| Crystal | Space group | Theory | Relative total energy (P63/mmc phase taken as zero) [meV/atom] |
|---|---|---|---|
| cubic BaTiO₃ | Pm3̄m | PBEsol | -9.80 |